r2SCAN predicts that In2HfTeO8 (Cmmm) has an energy offset between the first and second valence bands of 0.06 eV. r2SCAN predicts that tetragonal La2PdZn3Ge4 (P-4m2) has an unscreened Drude plasma frequency ħω_p of 4.09 eV, a minimum Drude plasma frequency over polarization directions of 2.10 eV, a lowest plasmon energy ħω_pl of 14.19 eV, a −Re(ε)/Im(ε) at a wavelength of 633 nm of 0.11, an absorptance averaged over the solar spectrum in the opaque limit of 39 % and a T_vis of a 10 nm film of 19 %. r²SCAN+U+rVV10 predicts that trigonal RbLiFe2I8 (P-3) has a heat of formation of -0.7 eV per atom. r2SCAN gives tetragonal CaY2As2 (P4/mbm) a reflectance at a wavelength of 450 nm of 32 %, a reflectance at a wavelength of 550 nm of 39 %, a reflectance at a wavelength of 633 nm of 38 % and a reflectance at a wavelength of 650 nm of 37 %. r²SCAN+rVV10 predicts that trigonal RbTlThBr6 (P-31c) has an effective mass of electrons of 16.00 m_0. HSE06 gives orthorhombic CsSr2UO5 (Immm) a max abs(m) in U atomic spheres of 0.88 μ_B. r²SCAN+rVV10 gives iridium-193 Mössbauer spectra of monoclinic RhIrBr6 (C2) an isomer shift at Ir nuclei with respect to a metallic Ir absorber of -1.70 mm/s. r2SCAN predicts that orthorhombic ScNiIr (Imma) has a mean Bader basin volume V_Bader of Sc of 10.5 Å3, a mean Bader basin volume V_Bader of Ni of 13.2 Å3 and a mean Bader basin volume V_Bader of Ir of 21.1 Å3. r²SCAN+rVV10 gives CaHfBi (P4/nmm) an unscreened Drude plasma frequency ħω_p of 2.76 eV, a minimum Drude plasma frequency over polarization directions of 0.74 eV, a lowest plasmon energy ħω_pl of 14.02 eV, an interband absorption onset energy of 0.60 eV, a −Re(ε)/Im(ε) at a wavelength of 633 nm of 0.00 and an absorptance averaged over the solar spectrum in the opaque limit of 56 %. r2SCAN gives monoclinic K2SnP2O7 (P2_1/c) a conduction-band density-of-states effective mass of 2.4 m_0, a Nc at 300 K of 9.6e+19 cm⁻³, an energy separation to the next conduction band of 0.00 eV, a hole eff. mass of 25 m_0, a valence-band density-of-states effective mass of 19 m_0 and a 300 K effective density of valence-band states NV of 2.1e+21 cm⁻³. r2SCAN predicts that hexagonal CeHS (P6_3/mmc) has an average Bader charge of Ce of 1.85 e, an average Bader charge of H of -0.59 e and an average Bader charge of S of -1.26 e. r2SCAN predicts that orthorhombic CrAu14Ge (Amm2) has a volume of 17 Å^3/atom. r2SCAN gives cubic ScTiNiIr (F-43m) a Sc 3d PDOS at EF (states/eV/Sc atom) of 0.31, a Ti 3d PDOS at EF (states/eV/Ti atom) of 0.87, a Ni 3d PDOS at EF (states/eV/Ni atom) of 0.61 and an Ir 5d PDOS at EF (states/eV/Ir atom) of 0.22. r2SCAN predicts that rhombohedral Y3Co2Al7 (R-3m) has a 4d-projected electron count per Y site in the occupied bands of 2.2, a normalized first moment of the occupied Y 4d projected density of states about EF of -1.96 eV, a 3d-projected electron count per Co site in the occupied bands of 7.9, a normalized first moment of the occupied Co 3d projected density of states about EF of -2.06 eV, a 3p-projected electron count per Al site in the occupied bands of 2.3 and a normalized first moment of the occupied Al 3p projected density of states about EF of -3.19 eV. r²SCAN+U gives triclinic FeSc2SnO6 (P1) an effective mass of electrons of 0.55 m_0. HSE06 predicts that monoclinic sodium tetraiodoindate (P2_1/c) has a computed Eg^dir of 3.27 eV, a bandgap calculated with spin–orbit coupling (SOC) of 2.98 eV and a computed SOC-corrected minimum direct gap of 2.98 eV.